Simulation summary

crystal & symmetry & method & remark & mixing energy relative to Al$_4$NAs$_2$Sb and Al$_4$NAs$_2$P in the Pmm2 structure [meV atom⁻¹] \\
\hline
Al$_8$N$_2$As$_4$SbP & No. 42 & TPSS & doubtful: it includes the strain energy of another functional's geometry & 5.982 \\